Relaxed structures from a DFT study of the P vacancy at the In core of the perfect 60° dislocation in InP (F-43m)

They can include metastable forms and reference structures, such as a clean host or a free molecule. Learned potentials proposed many of the starting structures, and made any amorphous part.

The defect in the dipole's cell (In288P287, charge +3, net moment 2 μB), relaxed in r2SCAN:
575
Lattice="19.6787 -20.5315 -0.9592 23.5939 20.5315 0.4259 0 0 16.707" pbc="T T T"
In 19.066 -2.971 -0.055
P 16.716 -3.87 0.048
P 23.978 -3.818 -0.046
In 26.387 -2.943 -0.007
P 21.732 -7.239 0.131
In 24.137 -6.385 0.11
P 21.507 -17.525 0.204
In 23.958 -16.648 0.197
P 24.13 -14.083 0.224
In 26.574 -13.255 0.236
P 26.642 -10.667 0.204
In 21.782 -9.804 0.204
In 29.075 -9.809 0.236
P 29.101 -7.191 0.166
In 16.915 -6.42 0.21
P 31.653 -3.65 0.243
P 11.468 -0.687 0.225
In 16.78 -16.684 0.259
P 16.94 -14.131 0.329
In 19.334 -13.236 0.258
P 19.383 -10.677 0.26
In 31.549 -6.308 0.263
In 14.625 -9.884 0.386
P 14.569 -7.35 0.388
In 12.08 -3.143 0.431
In 34.285 -2.887 0.441
P 12.242 -10.734 0.527
In 9.826 -6.649 0.637
P 42.144 -0.458 0.575
In 37.43 0.435 0.604
P 34.942 -0.388 0.665
P 7.411 -7.346 0.754
P 9.814 -4.152 0.799
P 37.97 2.951 0.757
In 5.338 -2.937 0.912
In 33.402 4.036 0.921
In 35.843 7.277 0.883
P 31.054 3.116 1.015
P 33.426 6.544 0.989
P 6.016 -0.444 1.114
In 8.503 0.409 1.104
In 1.324 0.473 1.095
In 31.017 10.665 1.093
P 9.202 2.897 1.193
In 28.663 7.339 1.158
P 28.62 9.865 1.195
In 11.78 3.625 1.3
In 26.44 3.892 1.337
P 11.77 6.262 1.279
P 26.307 6.434 1.293
In 14.189 7.216 1.335
P 14.211 9.827 1.277
P 21.485 9.822 1.344
In 16.651 10.673 1.336
In 23.88 10.707 1.305
P 16.736 13.255 1.341
P 23.948 13.261 1.343
In 26.341 14.154 1.29
P 19.116 6.398 1.389
In 21.519 7.264 1.37
In 19.183 14.098 1.372
P 19.414 16.658 1.441
P 26.534 16.705 1.384
In 21.869 17.555 1.435
P 16.861 2.964 1.464
P 24.106 2.964 1.457
In 19.271 3.839 1.48
P 14.939 -0.532 1.557
P 22.221 -0.447 1.712
P 29.318 -0.448 1.736
In 17.299 0.421 1.653
In 24.603 0.444 1.67
P 20.302 -3.838 2.049
In 22.687 -2.975 2.015
P 27.692 -3.814 2.1
In 15.525 -3.004 2.13
In 31.418 0.826 2.087
P 25.379 -7.244 2.207
In 20.502 -6.393 2.213
In 27.8 -6.39 2.238
In 30.12 -2.889 2.202
P 17.919 -17.567 2.337
In 20.337 -16.653 2.296
P 20.513 -14.096 2.34
In 22.928 -13.227 2.312
P 22.989 -10.662 2.294
P 30.277 -10.723 2.338
In 25.409 -9.819 2.285
P 18.122 -7.268 2.296
In 15.803 -13.245 2.43
In 18.193 -9.82 2.352
P 32.757 -7.192 2.365
P 15.815 -10.705 2.466
In 13.379 -6.546 2.489
In 35.226 -6.397 2.472
P 13.26 -4.02 2.479
P 35.421 -3.821 2.537
In 11.049 -9.934 2.632
In 37.933 -2.989 2.578
P 11.019 -7.422 2.707
P 38.551 -0.478 2.681
In 41.007 0.436 2.664
In 34.059 0.683 2.837
In 6.275 -6.467 2.859
In 8.738 -3.239 2.903
In 36.932 3.917 2.863
P 6.341 -3.925 2.982
P 34.537 3.167 2.991
P 37.009 6.442 2.956
In 29.91 4.023 3.128
In 32.255 7.36 3.093
P 9.443 -0.758 3.229
P 2.455 -0.421 3.184
In 4.914 0.479 3.211
P 5.468 3.003 3.246
P 29.868 6.533 3.23
P 32.217 9.873 3.167
In 7.973 3.8 3.277
P 8.098 6.381 3.29
In 27.443 10.718 3.295
P 13.138 2.911 3.439
P 27.634 3.004 3.428
P 15.455 6.392 3.443
In 10.558 7.192 3.35
In 25.109 7.293 3.382
P 17.865 9.819 3.43
P 25.063 9.839 3.381
In 13.012 10.722 3.362
In 20.285 10.677 3.433
P 27.473 13.256 3.363
In 22.781 14.128 3.438
In 15.585 3.821 3.524
In 22.897 3.848 3.533
P 22.734 6.401 3.455
In 17.883 7.249 3.469
P 20.368 13.24 3.457
P 23.014 16.682 3.517
In 25.433 17.596 3.489
In 13.694 0.414 3.552
P 20.519 2.97 3.581
P 18.571 -0.45 3.775
P 25.759 -0.477 3.831
In 20.953 0.434 3.768
In 28.071 0.497 3.76
P 11.478 -0.859 3.896
P 23.939 -3.848 4.132
In 19.078 -2.969 4.121
In 26.348 -2.99 4.14
P 16.734 -3.877 4.225
P 21.717 -7.253 4.309
P 29.097 -7.192 4.338
In 24.121 -6.409 4.283
P 31.592 -3.574 4.317
P 21.502 -17.524 4.379
In 16.798 -16.683 4.439
In 23.954 -16.646 4.374
P 24.128 -14.083 4.4
In 26.572 -13.254 4.412
In 19.339 -13.238 4.437
P 19.379 -10.68 4.438
P 26.642 -10.669 4.379
In 21.777 -9.815 4.381
In 29.075 -9.805 4.413
In 16.92 -6.425 4.386
In 31.523 -6.229 4.406
P 16.948 -14.13 4.507
In 14.631 -9.871 4.567
P 14.569 -7.338 4.574
In 12.052 -3.26 4.589
In 34.224 -2.889 4.605
P 12.248 -10.72 4.705
P 42.136 -0.456 4.748
In 9.818 -6.66 4.814
In 37.486 0.437 4.793
P 7.402 -7.347 4.931
P 35.016 -0.417 4.875
P 37.991 2.959 4.938
P 9.763 -4.161 4.976
In 5.361 -2.937 5.099
In 33.439 4.064 5.107
In 35.857 7.294 5.06
P 31.08 3.179 5.224
P 33.438 6.569 5.169
P 6.068 -0.441 5.297
In 1.309 0.477 5.268
In 28.66 7.345 5.329
In 31.013 10.666 5.272
In 8.579 0.396 5.361
P 9.218 2.9 5.373
P 28.616 9.868 5.37
In 11.79 3.655 5.51
In 26.44 3.891 5.499
P 11.77 6.277 5.46
P 26.305 6.432 5.463
In 14.194 7.218 5.522
In 21.518 7.262 5.538
P 14.215 9.825 5.465
P 21.487 9.822 5.518
In 16.653 10.674 5.516
In 23.88 10.715 5.47
P 16.737 13.254 5.524
P 23.952 13.267 5.517
In 26.349 14.154 5.467
P 16.86 2.964 5.64
P 24.103 2.966 5.634
In 19.271 3.835 5.65
P 19.115 6.396 5.564
In 19.182 14.098 5.55
P 19.413 16.659 5.62
P 26.551 16.707 5.564
In 21.866 17.556 5.613
P 14.918 -0.535 5.715
In 17.287 0.418 5.814
P 22.164 -0.462 5.907
P 29.33 -0.421 5.889
In 24.522 0.438 5.875
P 20.289 -3.848 6.233
In 22.67 -2.987 6.192
In 31.435 0.864 6.189
P 27.687 -3.803 6.262
In 15.518 -3.016 6.285
In 30.125 -2.892 6.332
P 25.378 -7.244 6.382
In 20.496 -6.402 6.391
In 27.797 -6.382 6.404
P 17.928 -17.565 6.521
In 20.343 -16.653 6.477
P 20.517 -14.096 6.521
In 22.931 -13.227 6.491
P 22.99 -10.662 6.472
P 30.278 -10.718 6.516
In 18.192 -9.823 6.531
In 25.411 -9.82 6.461
P 18.116 -7.271 6.478
P 32.736 -7.157 6.514
In 15.806 -13.248 6.607
P 15.816 -10.709 6.642
In 35.212 -6.389 6.645
In 13.375 -6.519 6.673
P 13.243 -3.988 6.674
P 35.402 -3.814 6.697
In 11.054 -9.925 6.81
In 37.921 -2.989 6.751
P 11.022 -7.413 6.884
P 38.58 -0.486 6.873
In 41.027 0.437 6.852
In 6.286 -6.452 7.041
In 34.058 0.681 6.997
In 36.943 3.918 7.042
In 8.773 -3.189 7.108
P 37.011 6.443 7.133
P 6.377 -3.911 7.169
P 34.548 3.164 7.174
In 29.911 4.061 7.32
In 32.262 7.372 7.273
P 32.221 9.885 7.346
P 2.444 -0.419 7.351
In 4.903 0.479 7.371
P 5.467 3.003 7.419
P 29.867 6.564 7.41
P 9.575 -0.751 7.461
In 7.972 3.808 7.453
P 8.099 6.386 7.466
In 10.558 7.2 7.534
In 25.097 7.322 7.535
In 27.45 10.724 7.474
In 13.005 10.75 7.532
P 27.484 13.264 7.542
P 13.147 2.861 7.608
P 27.633 3.035 7.602
P 15.457 6.38 7.622
P 22.731 6.408 7.628
In 17.882 7.244 7.646
P 17.867 9.815 7.607
P 25.062 9.861 7.55
In 20.287 10.675 7.608
P 20.369 13.238 7.634
In 22.782 14.125 7.615
In 13.623 0.306 7.723
In 15.571 3.803 7.701
In 22.882 3.856 7.699
P 23.011 16.68 7.693
In 25.427 17.596 7.659
P 20.508 2.972 7.759
In 28.068 0.527 7.891
P 18.539 -0.457 7.952
P 25.76 -0.462 8.009
In 20.912 0.435 7.951
P 23.938 -3.845 8.307
In 19.066 -2.974 8.302
In 26.342 -2.982 8.296
P 16.716 -3.87 8.405
P 21.718 -7.253 8.487
P 29.096 -7.187 8.509
In 24.122 -6.409 8.456
P 31.579 -3.55 8.49
P 21.506 -17.526 8.561
In 16.798 -16.681 8.62
In 23.958 -16.649 8.553
P 24.13 -14.085 8.58
In 26.574 -13.255 8.592
In 19.338 -13.238 8.615
P 19.379 -10.681 8.616
P 26.642 -10.669 8.557
In 21.777 -9.815 8.559
In 29.075 -9.801 8.588
In 16.918 -6.419 8.566
In 31.518 -6.215 8.571
P 11.47 -0.683 8.579
P 16.946 -14.129 8.688
In 14.632 -9.877 8.741
P 14.57 -7.344 8.743
In 12.082 -3.139 8.786
In 34.222 -2.889 8.775
P 12.248 -10.721 8.883
P 42.141 -0.456 8.942
In 9.829 -6.646 8.993
P 35.022 -0.423 9.031
In 37.489 0.438 8.965
P 7.413 -7.339 9.111
P 37.992 2.958 9.12
P 9.816 -4.149 9.154
In 35.856 7.293 9.236
In 5.34 -2.936 9.264
In 33.441 4.064 9.283
P 33.438 6.569 9.347
P 31.07 3.204 9.411
P 6.015 -0.442 9.467
In 8.503 0.41 9.457
In 1.322 0.473 9.454
P 9.202 2.898 9.547
In 28.668 7.353 9.518
In 31.02 10.674 9.452
In 26.391 3.981 9.618
P 11.77 6.264 9.633
P 26.29 6.5 9.626
P 14.211 9.833 9.63
P 28.622 9.877 9.554
In 26.343 14.153 9.64
In 11.78 3.627 9.654
P 19.118 6.397 9.742
In 14.189 7.221 9.69
In 21.52 7.265 9.716
P 21.487 9.822 9.695
In 16.652 10.677 9.69
In 23.882 10.708 9.653
P 16.734 13.259 9.693
P 23.95 13.261 9.694
In 19.181 14.099 9.725
P 26.536 16.705 9.736
P 16.861 2.963 9.819
P 24.091 2.98 9.804
In 19.269 3.838 9.832
P 19.411 16.661 9.794
In 21.867 17.557 9.79
P 14.938 -0.533 9.914
In 17.298 0.42 10.011
In 24.483 0.45 10.029
P 22.144 -0.467 10.087
P 29.333 -0.4 10.066
P 20.299 -3.845 10.412
P 27.681 -3.808 10.423
In 22.685 -2.988 10.377
In 31.438 0.898 10.379
In 15.525 -3.005 10.487
In 30.102 -2.905 10.504
P 22.99 -10.66 10.649
In 25.41 -9.817 10.636
P 25.378 -7.24 10.559
In 20.499 -6.4 10.571
In 27.8 -6.391 10.575
P 17.922 -17.568 10.703
In 20.339 -16.653 10.656
P 20.515 -14.096 10.699
In 22.93 -13.226 10.668
P 30.278 -10.714 10.692
In 18.19 -9.825 10.709
P 18.119 -7.272 10.654
P 32.744 -7.154 10.674
In 15.798 -13.248 10.786
P 15.811 -10.709 10.822
In 13.38 -6.546 10.846
In 35.221 -6.385 10.821
P 13.26 -4.019 10.835
P 35.404 -3.809 10.869
In 37.922 -2.985 10.924
In 11.052 -9.933 10.99
In 41.002 0.436 11.035
P 11.021 -7.421 11.064
P 38.542 -0.476 11.07
In 34.058 0.664 11.142
In 6.275 -6.463 11.215
In 36.93 3.914 11.221
P 6.341 -3.922 11.336
In 8.738 -3.238 11.257
P 34.537 3.146 11.347
P 37.003 6.437 11.311
P 2.455 -0.421 11.541
In 29.947 4.058 11.538
In 32.263 7.367 11.456
P 32.22 9.878 11.527
P 9.444 -0.758 11.582
In 4.915 0.48 11.565
P 5.47 3.004 11.602
In 7.974 3.803 11.632
P 8.1 6.385 11.646
P 29.869 6.562 11.604
In 27.796 0.766 11.662
P 27.579 3.225 11.75
In 10.559 7.198 11.704
In 25.099 7.308 11.742
P 25.06 9.851 11.737
In 13.007 10.746 11.704
In 27.442 10.725 11.652
P 27.472 13.262 11.718
P 13.139 2.912 11.793
P 15.458 6.393 11.795
P 22.728 6.41 11.81
In 17.886 7.25 11.823
P 17.868 9.82 11.782
In 20.289 10.676 11.786
P 20.37 13.239 11.809
In 22.784 14.124 11.792
In 25.433 17.595 11.842
In 13.694 0.414 11.908
P 20.512 2.973 11.939
In 15.586 3.822 11.879
In 22.884 3.862 11.885
P 23.015 16.679 11.87
P 18.558 -0.455 12.141
P 25.735 -0.463 12.207
In 20.931 0.44 12.155
P 11.478 -0.858 12.253
P 23.978 -3.82 12.498
In 19.076 -2.974 12.482
In 26.398 -2.971 12.475
In 24.136 -6.389 12.636
P 16.732 -3.885 12.582
P 31.609 -3.544 12.646
P 21.505 -17.524 12.737
In 23.956 -16.643 12.73
P 26.644 -10.66 12.734
In 21.782 -9.806 12.736
P 21.731 -7.241 12.665
P 29.099 -7.176 12.688
In 16.913 -6.435 12.743
In 31.536 -6.256 12.745
In 16.787 -16.686 12.799
P 24.131 -14.079 12.756
In 19.336 -13.236 12.793
In 26.574 -13.249 12.768
P 19.383 -10.677 12.794
In 29.077 -9.801 12.768
P 16.943 -14.133 12.864
In 14.614 -9.893 12.922
P 14.562 -7.356 12.929
In 12.051 -3.26 12.944
In 34.256 -2.877 12.958
P 12.231 -10.759 13.06
P 42.135 -0.459 13.111
In 9.818 -6.659 13.17
P 34.926 -0.392 13.243
In 37.424 0.439 13.165
P 7.402 -7.345 13.287
P 9.762 -4.16 13.331
P 37.976 2.951 13.298
In 35.815 7.247 13.414
In 5.36 -2.935 13.454
In 33.349 3.951 13.456
P 33.399 6.478 13.518
In 1.309 0.476 13.626
P 31.008 2.946 13.577
In 31.014 10.669 13.629
P 6.071 -0.441 13.65
In 8.581 0.398 13.714
P 9.22 2.901 13.726
In 28.659 7.362 13.701
P 28.613 9.882 13.731
P 11.772 6.28 13.812
P 26.298 6.463 13.828
P 14.214 9.833 13.804
In 23.882 10.709 13.835
In 26.347 14.156 13.822
In 11.792 3.656 13.863
In 26.4 3.931 13.923
P 19.116 6.397 13.92
In 14.195 7.223 13.87
In 21.519 7.264 13.901
P 21.487 9.822 13.874
In 16.653 10.677 13.865
P 16.735 13.258 13.87
P 23.952 13.263 13.873
In 19.183 14.097 13.901
P 26.55 16.708 13.918
P 16.861 2.964 13.996
P 24.082 2.978 13.991
In 19.272 3.838 14.012
P 19.411 16.658 13.965
In 21.865 17.553 13.964
P 14.914 -0.537 14.073
In 17.281 0.419 14.179
P 22.19 -0.451 14.274
In 24.545 0.469 14.289
P 20.305 -3.842 14.588
P 27.773 -3.703 14.636
In 15.514 -3.019 14.639
In 22.689 -2.975 14.557
P 25.409 -7.201 14.739
In 20.499 -6.397 14.746
In 20.341 -16.649 14.831
In 22.936 -13.214 14.845
P 23.004 -10.644 14.826
In 25.427 -9.793 14.816
P 18.119 -7.274 14.832
In 27.836 -6.349 14.765
In 30.305 -3.251 14.804
P 17.924 -17.567 14.876
P 20.521 -14.09 14.874
P 30.279 -10.717 14.868
In 18.184 -9.828 14.885
P 32.744 -7.167 14.864
In 30.961 0.679 14.926
In 15.779 -13.267 14.958
P 15.807 -10.725 14.996
In 13.372 -6.526 15.026
In 35.221 -6.392 14.998
P 13.24 -3.994 15.027
P 35.416 -3.817 15.05
In 37.933 -2.991 15.102
In 11.05 -9.936 15.161
P 11.02 -7.423 15.236
P 38.552 -0.481 15.228
In 41.008 0.437 15.205
In 33.816 0.627 15.334
In 6.284 -6.452 15.395
In 36.879 3.876 15.391
P 6.375 -3.91 15.523
In 8.771 -3.189 15.461
P 34.475 3.088 15.525
P 36.982 6.407 15.486
In 29.894 4.036 15.63
In 32.262 7.354 15.617
P 2.45 -0.422 15.703
In 4.906 0.479 15.725
P 32.219 9.867 15.696
P 9.574 -0.752 15.814
P 5.471 3.004 15.773
In 7.974 3.808 15.806
P 8.1 6.388 15.819
P 29.872 6.54 15.76
In 27.444 10.729 15.834
In 10.56 7.199 15.887
In 25.105 7.306 15.927
P 25.063 9.85 15.917
In 13.011 10.738 15.88
P 27.48 13.267 15.898
P 13.146 2.861 15.961
P 27.619 3.019 15.961
P 15.455 6.382 15.972
P 22.731 6.409 15.99
In 17.881 7.246 16
P 17.865 9.817 15.959
In 20.285 10.674 15.964
P 20.367 13.237 15.986
In 22.781 14.122 15.969
P 23.01 16.677 16.044
In 25.426 17.595 16.012
In 13.62 0.306 16.079
In 28.303 0.509 16.142
P 20.513 2.972 16.118
In 15.57 3.805 16.055
In 22.887 3.859 16.078
P 18.551 -0.452 16.307
P 25.93 -0.417 16.322
In 20.93 0.434 16.322
